Computed values

| Formula | Functional | Remark | Reaction threshold energy from thermochemistry at 0 K [eV] |
|---|---|---|---|
| the gas-phase dissociative ionization e⁻ + Co(CO)2(NO)(OH2) → Co(CO)(NO)(OH2) + CO⁺ + 2 e⁻ | CCSD(T)//ωB97X-D3(BJ) | not checked against measurements; some of this molecule's thresholds have a large triples correction | 15.28 |
| EI fragmentation Se(CF3)2 + e⁻ → [CF3]⁺ + Se(CF3) + 2e⁻ (gas phase) | CCSD(T)//ωB97X-D3(BJ) | not checked against measurements | 11.73 |